{"compound": "the reaction AlHF* → AlH* + F* on Ir(111)", "method": "harmonic transition-state theory on RPBE//rev-vdW-DF2", "log10 kb (s⁻¹ per site, unit coverages) at 300 °C": 11.3}
{"compound": "amorphous InGaZnO4 of low density (5.24 g/cm³)", "system": "O atom (of a hydroxyl; neighbours Ga at 1.95 Å (which has 5 O), In at 2.28 Å (6 O); H at 0.964 Å; 0.96 Å from the defect) at interstitial H (charge -1; as a hydroxyl; nearest metals Ga at 2.4 Å, Zn at 2.8 Å, In at 2.9 Å, Ga at 3.0 Å and Ga at 3.2 Å)", "method": "DFT (r2SCAN)", "remark": "not checked against measurements; a learned potential made the glass; it may ionize in a larger cell; metals trap two of the electrons, and in HSE06 such forms are almost never as stable as charge +1; includes a lasting rearrangement of the glass; without the cell's charged background, about 0.2 eV higher per unit of positive charge; with the core hole its sign may differ", "initial-state ΔBE(O 1s) vs. the O mean in the defect-free film [eV]": 0.44, "O 1s binding energy shift in the initial-state approximation, relative to the same atom without the defect [eV]": 0.57}
{"compound": "fluorinated β-Ga2O3(010), with 11.6 F per nm²", "system": "reaction Ga* + 3 F* + 2 SiH4(g) → Ga vacancy + GaH2F(g) + 2 SiH3F(g) at a top Ga atom (originally bonded to 3 F and 2 O), 1.37 nm² cell", "method": "ωB97M-V//r²SCAN+rVV10", "remark": "r2SCAN+rVV10 missed its lab check on which materials etch; the surface is metastable, as it has a lower form", "ΔE_overall per atom removed [eV]": 3.55}
{"compound": "Si30B8O72 glass (a borosilicate with cation ratio B:Si = 4:15)", "system": "reaction B-O + HF → B-F + H-O of one molecule with one B-O bond, at one 1.37 Å bond between the attacked B (bonded to 3 O) and the leaving O (bonded to 1 B and 1 Si, bond angle 125°), selected for its low transition state", "method": "PBE0-D3(BJ) on r²SCAN+rVV10 geometries", "remark": "not checked against measurements; the glass is a bond-switching model", "pre-reactive complex energy relative to the separated reactants (free molecule and empty glass) [eV]": -0.39}